Computed values

r2SCAN run on SrPd in Cmcm finished: average Sr vibrational frequency ω_av = 102 cm^-1, average Pd vibrational frequency ω_av = 87 cm^-1
r2SCAN+rVV10 run on HfSnS₃ in #62 finished: average Hf vibrational frequency ω_av = 109 cm^-1, average Sn vibrational frequency ω_av = 90 cm^-1, average S vibrational frequency ω_av = 248 cm^-1
r2SCAN+rVV10 run on CsAgCl2 in Cmcm finished: average Cs vibrational frequency ω_av = 56 cm^-1, average Ag vibrational frequency ω_av = 68 cm^-1, average Cl vibrational frequency ω_av = 141 cm^-1
r2SCAN+rVV10 run on C₆H₄Cl₂MnN₂ in #14 finished: average Mn vibrational frequency ω_av = 155 cm^-1, average C vibrational frequency ω_av = 844 cm^-1, average N vibrational frequency ω_av = 609 cm^-1, average H vibrational frequency ω_av = 1673 cm^-1, average Cl vibrational frequency ω_av = 164 cm^-1